Crystal & Case & Functional & Remark & Net Hf growth per cycle (400 °C) [atoms/nm²] & Net N growth per cycle (400 °C) [atoms/nm²] \\
\hline
thermal AB-cycle ALD of HfN (A = HfF₄, B = (CH₃)₂NNH₂) on Hf/N-terminated HfN(100) & doses: 10 Pa for 2 s then 100 Pa for 10 s, with 5 s purges & a mean-field microkinetic model on optB88-vdW//rev-vdW-DF2 (worse than guessing on published processes) & this model missed its lab check; the model lacks some of a nitride's states, so a lack of growth may be false; no growth of HfN; that may be false, as this functional puts deposition too far uphill & 0.00 & 0.00 \\